RPBE ΔSCF on r2SCAN+rVV10 geometries gives a surface Ru atom (bonded to H and 9 Ru; level with the adsorbate-free surface's top heavy atom; one of 2 alike) beside intact adsorbed Ta(NtBu)(NEt2)3 on clean Ru(0001) surface (θ = 0.63 nm⁻²) (remark: its lab check passed, but had no case like this) a core-level Ru 3d5/2 binding energy (from the Fermi level, calibrated to one measured line) of 279.67 eV and a core-level Ru 3d5/2 binding-energy shift (relative to the substrate's own line) of -0.33 eV.